r²SCAN+U+V predicts that CuCdF4 (space group I4/mcm) (element: Cu) has a mean r2SCAN linear-response U of 6.55 eV and a mean extended Hubbard parameter V for metal–ligand pairs (r2SCAN, linear response) of 1.53 eV.
r²SCAN+U+V predicts that Li2CrF6 (space group P2_1/c) (element: Cr) has a mean r2SCAN linear-response U of 4.84 eV and a mean extended Hubbard parameter V for metal–ligand pairs (r2SCAN, linear response) of 1.68 eV.